According to r²SCAN+U+rVV10, Cs3LiCu2Br8 (C2/m) has an average net Bader charge per Cs atom of 0.86 e, an average net Bader charge per Li atom of 0.91 e, an average net Bader charge per Cu atom of 0.78 e and an average net Bader charge per Br atom of -0.63 e.
At the r²SCAN+rVV10 level, C10H18CuN4O14P4 (P-1) shows an average net Bader charge per N atom of -1.35 e, an average net Bader charge per H atom of 0.37 e, an average net Bader charge per Cu atom of 1.28 e, an average net Bader charge per C atom of 0.33 e, an average net Bader charge per P atom of 3.63 e and an average net Bader charge per O atom of -1.45 e.
At the DFT-r2SCAN level, V2Mn3Si (Cmmm) shows an average net Bader charge per V atom of 0.65 e, an average net Bader charge per Mn atom of -0.14 e and an average net Bader charge per Si atom of -0.86 e.
According to DFT-r2SCAN, RhIn3 (Pnma) has an average net Bader charge per Rh atom of -0.97 e and an average net Bader charge per In atom of 0.32 e.
At the DFT-r2SCAN level, Na5SnP3 (P2_1/c) shows an average net Bader charge per Na atom of 0.81 e, an average net Bader charge per Sn atom of 0.84 e and an average net Bader charge per P atom of -1.64 e.
According to r²SCAN+rVV10, AcPdScTe3 (P2_1/m) has an average net Bader charge per Pd atom of -0.40 e, an average net Bader charge per Sc atom of 1.66 e, an average net Bader charge per Ac atom of 1.83 e and an average net Bader charge per Te atom of -1.03 e.
According to r²SCAN+rVV10, CsPb2GaCl8 (P-1) has an average net Bader charge per Cs atom of 0.89 e, an average net Bader charge per Pb atom of 1.34 e, an average net Bader charge per Ga atom of 1.69 e and an average net Bader charge per Cl atom of -0.66 e.
At the DFT-r2SCAN level, CaIrAs (I41md) shows an average net Bader charge per Ca atom of 1.45 e, an average net Bader charge per Ir atom of -1.03 e and an average net Bader charge per As atom of -0.42 e.
According to DFT-r2SCAN, RbBiCr2O8 (Pnna) has an average net Bader charge per Rb atom of 0.92 e, an average net Bader charge per Bi atom of 2.14 e, an average net Bader charge per Cr atom of 2.18 e and an average net Bader charge per O atom of -0.93 e.
According to DFT-r2SCAN, Mg4Ag (I4/m) has an average net Bader charge per Mg atom of 0.73 e and an average net Bader charge per Ag atom of -2.92 e.
At the DFT-r2SCAN level, Ti2Cr4Al3C3 (C2/c) shows an average net Bader charge per Ti atom of 1.46 e, an average net Bader charge per Cr atom of 0.62 e, an average net Bader charge per Al atom of -0.13 e and an average net Bader charge per C atom of -1.67 e.
At the r²SCAN+rVV10 level, Rb2Cd2Po2S (C2/m) shows an average net Bader charge per Rb atom of 0.79 e, an average net Bader charge per Cd atom of 0.59 e, an average net Bader charge per Po atom of -0.79 e and an average net Bader charge per S atom of -1.19 e.
According to r²SCAN+U, Pb2ZnNpO6 (P2_1/c) has an average net Bader charge per Pb atom of 1.42 e, an average net Bader charge per Zn atom of 1.41 e, an average net Bader charge per Np atom of 2.75 e and an average net Bader charge per O atom of -1.16 e.
At the r²SCAN+U+rVV10 level, Cs2CrCl6 (P6_3mc) shows an average net Bader charge per Cs atom of 0.88 e, an average net Bader charge per Cr atom of 1.78 e and an average net Bader charge per Cl atom of -0.59 e.
According to DFT-r2SCAN, Sr2CaPtO6 (P2_1/c) has an average net Bader charge per Sr atom of 1.63 e, an average net Bader charge per Ca atom of 1.56 e, an average net Bader charge per Pt atom of 1.99 e and an average net Bader charge per O atom of -1.13 e.
According to r²SCAN+U, Mn15O20Br6 (Fm-3m) has an average net Bader charge per Mn atom of 1.80 e, an average net Bader charge per O atom of -1.17 e and an average net Bader charge per Br atom of -0.62 e.
According to r²SCAN+rVV10, Ca2SbAs2 (P4/mbm) has an average net Bader charge per Ca atom of 1.41 e, an average net Bader charge per Sb atom of -0.08 e and an average net Bader charge per As atom of -1.37 e.
According to r²SCAN+rVV10, TlPdNpTe3 (P21/m) has an average net Bader charge per Tl atom of 0.51 e, an average net Bader charge per Pd atom of -0.23 e, an average net Bader charge per Np atom of 1.61 e and an average net Bader charge per Te atom of -0.63 e.
According to DFT-r2SCAN, Li5SbO4 (P2_1/m) has an average net Bader charge per Li atom of 0.89 e, an average net Bader charge per Sb atom of 1.69 e and an average net Bader charge per O atom of -1.53 e.
At the r²SCAN+U level, CoPtO4 (P2_1/c) shows an average net Bader charge per Co atom of 1.63 e, an average net Bader charge per Pt atom of 1.88 e and an average net Bader charge per O atom of -0.88 e.
According to DFT-r2SCAN, Sr2RhPdAl6 (R-3m) has an average net Bader charge per Sr atom of 1.35 e, an average net Bader charge per Rh atom of -4.52 e, an average net Bader charge per Pd atom of -3.67 e and an average net Bader charge per Al atom of 0.92 e.
At the DFT-r2SCAN level, TaRuGe (Ima2) shows an average net Bader charge per Ta atom of 1.30 e, an average net Bader charge per Ru atom of -0.69 e and an average net Bader charge per Ge atom of -0.60 e.
At the r²SCAN+U level, Ac3Cu2CmO8 (P4mm) shows an average net Bader charge per Cu atom of 0.99 e, an average net Bader charge per Ac atom of 2.23 e, a Bader partial charge averaged over Cm sites of 2.13 e and an average net Bader charge per O atom of -1.35 e.
At the r²SCAN+rVV10 level, C14H14IN3O3S (P-1) shows an average net Bader charge per C atom of 0.24 e, an average net Bader charge per H atom of 0.08 e, an average net Bader charge per O atom of -1.32 e, an average net Bader charge per N atom of -1.36 e, an average net Bader charge per S atom of 3.15 e and an average net Bader charge per I atom of 0.47 e.
According to DFT-r2SCAN, CsNpO4 (P4/mmm) has an average net Bader charge per Cs atom of 0.92 e, an average net Bader charge per Np atom of 2.97 e and an average net Bader charge per O atom of -0.97 e.
According to r²SCAN+U, NiZrF6 (Fm-3m) has an average net Bader charge per Ni atom of 1.57 e, an average net Bader charge per Zr atom of 2.91 e and an average net Bader charge per F atom of -0.75 e.
At the r²SCAN+rVV10 level, C20H30N2O6P2 (P-1) shows an average net Bader charge per C atom of 0.11 e, an average net Bader charge per H atom of 0.06 e, an average net Bader charge per P atom of 3.61 e, an average net Bader charge per O atom of -1.43 e and an average net Bader charge per N atom of -1.30 e.
According to DFT-r2SCAN, Pd3CrS4 (P-43m) has an average net Bader charge per Pd atom of 0.27 e, an average net Bader charge per Cr atom of 1.20 e and an average net Bader charge per S atom of -0.51 e.
According to r²SCAN+U+rVV10, Tl2InCrBr6 (P21/c) has an average net Bader charge per Tl atom of 0.71 e, an average net Bader charge per In atom of 0.83 e, an average net Bader charge per Cr atom of 1.45 e and an average net Bader charge per Br atom of -0.62 e.
At the DFT-r2SCAN level, YMnRu (Imma) shows an average net Bader charge per Y atom of 1.51 e, an average net Bader charge per Mn atom of -0.10 e and an average net Bader charge per Ru atom of -1.40 e.
At the DFT-r2SCAN level, Sc2HfTi3N6 (C2/m) shows an average net Bader charge per Sc atom of 1.77 e, an average net Bader charge per Hf atom of 2.16 e, an average net Bader charge per Ti atom of 1.86 e and an average net Bader charge per N atom of -1.88 e.
At the DFT-r2SCAN level, MnAu2 (Cmcm) shows an average net Bader charge per Mn atom of 1.02 e and an average net Bader charge per Au atom of -0.51 e.